## a-HfO2 (6.7 OH/nm²), H2 adsorbed on a full inhibitor layer of (dimethylamino)trimethylsilane (bound by SiMe3(NMe2) + H* → SiC3H9* + C2H7N; 2.5 per nm²), in-plane cell area 1.19 nm², pressure of the gas 10 Pa
transition-state theory on optB88-vdW//r2SCAN+rVV10 results
remark: r2SCAN+rVV10 missed its lab check on layers' densities and losses; one patch of a glass that a learned potential made
log10 of the equilibrium fractional coverage by the intact molecule, ignoring reactions (250 °C): -7.4

## Cu2O(100) slab with 5.6 bridge-bonded OH per nm² (native Cu oxide model), reaction O-H* + MoF6 → O-MoF5* + HF, in-plane cell area 1.43 nm², pressure of the gas 10 Pa
transition-state theory on HSE06-D3(BJ)//r2SCAN+rVV10 results
remark: r2SCAN+rVV10 missed its lab check on sticking probabilities; a spin crossing wasn't calculated
log10 of the reaction probability per collision (250 °C): 0.0

## reactant complex of the gas-phase protolysis Ir(MeCp)(chd) + HCl → Ir(chd)Cl + MeCpH, singlet; MeCpH: 1-methylcyclopentadiene, chd: 1,3-cyclohexadiene
PBE0-D3(BJ)//ωB97X-D3(BJ) results
remark: not checked against measurements
enthalpy at 298 K relative to the separated reactants: -28.7 kJ/mol

## the aqueous cleavage of the Si-N bond of Si(OH)3-NHSiH3 (a cluster model of silicon nitride) by HCl, 3 further explicit waters, etchant at 1 mol/L, its parts already together, associative path
PBE0-D3(BJ)/SMD//B3LYP-D4 results
remark: this method missed its lab check; ωB97M-V's Si-N barriers are far below those from measured etch rates
Gibbs energy barrier at 25 °C (largest rise from the reactants or any minimum reached first): 56.4 kJ/mol
log10 of the Eyring rate per bond in s⁻¹ (25 °C, 1 mol/L of preassociated etchant): 2.9

## bare Ru(0001) surface, dicarbonyl(cyclopentadienyl)(ethyl)ruthenium adsorbed, 1.01 nm² periodic slab model
r2SCAN+rVV10 results
molecular adsorption energy (negative if bound): -3.23 eV

## O on N's site in a stack of amorphous HfO2 between TaN(001) electrodes with 4.8 more O per nm², 4.4 Å inside the electrode from interface 1, at a site bonded to 6 Ta, 8.0×10¹³ per cm²
PBEsol results
remark: one site in one model; only its sign was checked against measurements
shift of the electron barrier (positive if the effective work function rises): 0.00 eV

## bare TiN(100) slab, reaction ZrCl4 → ZrCl3* + Cl*, in-plane cell area 1.16 nm², pressure of the gas 10 Pa
transition-state theory on r2SCAN+rVV10 results
remark: this method missed its lab check on sticking probabilities; the product can fall back, so it assumes a further step that takes 1 s
log10 of the net rate per site in s⁻¹, ignoring competing reactions (150 °C): -15.7
log10 of the net rate per site in s⁻¹, ignoring competing reactions (250 °C): -12.5
log10 of the net rate per site in s⁻¹, ignoring competing reactions (350 °C): -10.3
log10 of the net rate per site in s⁻¹, ignoring competing reactions (450 °C): -8.7

## gas-phase dissociation SiEtCl2⁺ → SiEtCl + Cl⁺
ωB97M-V//ωB97X-D3(BJ) results
remark: not checked against measurements
dissociation energy at 0 K: 9.24 eV

## InGaZnO4 in a low-density amorphous state at 5.24 g/cm³, O atom (bonded to 1 Ga and 2 Zn; to 2 Ga and 1 Zn without the defect; 3.58 Å from the defect) at an O vacancy holding one H (charge -1; as H on metal; the missing O was bonded to 2 Ga and 1 Zn; nearest metals Ga at 1.7 Å, Ga at 1.8 Å, Zn at 3.1 Å, Zn at 3.3 Å and In at 3.4 Å)
HSE06 on r2SCAN geometries results
remark: such values missed their lab check; a learned potential made the glass; metals trap two of the electrons, and in HSE06 such forms are almost never as stable as charge +1
quadrupole coupling C_Q of ¹⁷O: 5.06 MHz

## rutile SnO2 in P42/mnm, V_O-V_Sn associate, charge -1, spin 1/2, about C1 symmetry, nucleus: Sn with 6 O at 1.93 to 2.13 Å, 2.09 Å from the atom with the most spin
PBEsol on HSE06 geometries results
net spin on the atom (in its Voronoi cell): -0.006 electrons

## amorphous In-Ga mixed oxide with a molar In-to-Ga ratio of 3:1, In atom (bonded to 5 O at 2.12 to 2.34 Å), quenched, defect-free, sample ID 3
HSE06 on r2SCAN geometries results
remark: such values missed their lab check, which had only other elements; a learned potential made the glass
quadrupole coupling C_Q of ¹¹⁵In: -187 MHz

## amorphous Si3N4 with 4.3 NH2 and 4.3 NH per nm², carrying the product of Ru(dmbd)(CO)3 → Ru(dmbd)(CO)2* + CO, reaction Ru(dmbd)(CO)2* + H2 → Ru(dmbd)(CO)(H2)* + CO (with the co-reactant's H-H bond parted), 1.16 nm² periodic slab model
optB88-vdW//r2SCAN+rVV10 results
remark: not checked against measurements; its edge-sharing tetrahedra may be unusually reactive; one patch of a glass that a learned potential made; the ligand could probably leave far faster unaided; the slab has a lower form
activation barrier (from the adsorbed state): 1.99 eV
transition-state energy (relative to the separated reactants): 1.88 eV

## SiCl4(ads) → SiCl3(ads) + Cl(ads) on Ni-terminated δ-Ni2Si(100) (axes b < a < c)
optB88-vdW//rev-vdW-DF2 results
remark: not checked against measurements
reaction energy (each species adsorbed separately): -1.10 eV

## Ru on the Al site at the coincidence interface between RuAl(110) and Ti-terminated TiN(111), interface area per antisite atom 1.64 nm², commensurate at 13:21 surface cells, 11.3° twist, TiN strains 1.7% / -1.2%
PBEsol results
remark: the same calculation in r2SCAN missed its lab check; an idealized interface, with no sites tried inside the TiN; the conductor would break within itself first
Rice-Wang change in the work of separation per antisite atom (negative if embrittling) (antisite atom on the TiN fracture surface): 2.30 eV

## an interstitial O2 molecule in amorphous In-Ga oxide (In:Ga = 1:2), at a site beside a void where it rests at charge 0 as a triplet O2 molecule, with O bonded to no metal, and O bonded to no metal, Fermi level at the conduction band minimum, against O2 gas
HISS results
remark: a learned potential made the glass; not checked against measurements, and a related check on crystals missed; without dispersion; one site in one model
formation energy (charge 0): 1.86 eV
formation energy (charge -1): -0.07 eV
formation energy (charge -2): -0.99 eV

## zinc blende SiGe, Cd_Si, an ordered alloy, charge -2, atom: Si with 4 Ge at 2.37 to 2.41 Å, 3.9 Å from the defect
HSE06 ΔSCF on r2SCAN geometries results
remark: such values missed their lab check; one k-point can split like atoms by about 0.3 eV; the frozen core may make Si's shifts 10 to 20% too large
core-level Si 2p binding-energy shift (relative to the perfect crystal): -0.58 eV

## the reaction CO2* → CO* + O* on Mo(110) precovered with 10.7 CO per nm², 1.12 nm² cell
harmonic transition-state theory on RPBE//rev-vdW-DF2 results
remark: any barrier to entering the layer is left out; the saddle is mainly another motion than the bond's breaking
log10 of the reaction probability per collision from the gas (300 °C, if the layer doesn't block it): -19.6

## anatase TiO2:Ga,P (1 Ga and 1 P at Ti sites, 8-formula-unit cell), most stable configuration found, fully relaxed cell, P1 symmetry
PBEsol results
remark: not checked against measurements
lowest zone-center optical phonon (24-atom cell, no LO-TO splitting): 46 cm-1
highest zone-center optical phonon (24-atom cell, no LO-TO splitting): 1056 cm-1

## gallium nitride (GaN) in P63mc, wurtzite phase, under negative hydrostatic pressure
PBEsol results
remark: not checked against measurements; the crystal gives way abruptly
ideal hydrostatic tensile strength (first peak of the true stress): 29.5 GPa
engineering mean linear strain at the peak stress: 12.5 %

## bare W(110), reaction HfI4 → HfI4* (between the inhibitors) at a full inhibitor layer of bis(dimethylamino)dimethylsilane (bound by SiMe2(NMe2)2 → SiC4H12N* + C2H6N*; 1.3 per nm²), 1.48 nm² cell
rev-vdW-DF2//r2SCAN+rVV10 results
remark: not checked against measurements; the inhibitors move aside, over an unknown barrier
reaction energy (from the separated reactants to the adsorbed products): -1.31 eV

## an isolated pair of neutral Cl and Zr atoms, lowest electronic state found
scalar-relativistic r2SCAN results
highest occupied orbital energy (1.2 Å apart): -3.55 eV
highest occupied orbital energy (1.3 Å apart): -3.04 eV
highest occupied orbital energy (1.4 Å apart): -3.62 eV
highest occupied orbital energy (1.5 Å apart): -3.58 eV
highest occupied orbital energy (1.6 Å apart): -3.61 eV
highest occupied orbital energy (1.8 Å apart): -3.70 eV

## a free-standing (111) film of 5 cation layers cut from polar orthorhombic (Pca21) Hf0.5Zr0.5O2, polar axis c, Hf and Zr in alternate planes, with 1 × (F⁻ added on the positive face and O replaced by F on the negative face) per 45 Å² cell
r2SCAN+rVV10 results
remark: not checked against measurements
effective coordination number in cation layer 1 (counted from the polarization's positive face): 5.8
effective coordination number in cation layer 2 (counted from the polarization's positive face): 6.7
effective coordination number in cation layer 3 (counted from the polarization's positive face): 6.8
effective coordination number in cation layer 4 (counted from the polarization's positive face): 6.8
effective coordination number in cation layer 5 (counted from the polarization's positive face): 5.9

## decomposition of adsorbed Al(N(CH3)2)3Cl to adsorbed Al(N(CH3)2)2Cl and adsorbed N(CH3)2 on RhAl(110) terminated by both Al and Rh
optB88-vdW//rev-vdW-DF2 results
remark: this method puts whole depositions too far uphill
reaction energy (each species adsorbed separately): -0.44 eV

## CH3CH2CH2CH2* dissociation into CH3CH2CH2CH* and H* on the Si-terminated C49-TiSi2(021) surface (a < c < b)
r2SCAN+rVV10//rev-vdW-DF2 results
remark: not checked against measurements
reaction energy (each species adsorbed separately): 0.48 eV